First-principles data

With DFT-PBEsol, we obtain for K₂Li₂ZrSe₄ [C2/m] a lowest optical phonon at the zone centre (negative if imaginary) of 61.09 cm⁻¹.
Calculations on Ga₂AsBi [I4̄2d] with DFT-r2SCAN yield a lowest optical phonon at the zone centre (negative if imaginary) of 49.91 cm⁻¹.
With r2SCAN+rVV10, we obtain for CaSc2Pd3 [P4/mmm] a volume of 18.9 Å³/atom.
With DFT (LDA), we obtain for La2GaSi2Ge [P-6m2] (remark: doubtful: it includes the strain energy of another functional's geometry) a formation energy of -0.69 eV/atom.
With mBEEF, we obtain for La₂ZnO₂ [I4/mmm] a formation energy of -2.55 eV/atom.
Calculations on CsRbAu2O4 [Amm2] with WC yield a calculated band gap of 1.56 eV.
Calculations on SrAuSi [I4̄m2] with DFT-r2SCAN yield a volume of 24.4 Å³/atom.
With DFT-PBEsol, we obtain for Hf₄AgSnN₂ [P6̄m2] a formation energy of -1.06 eV/atom.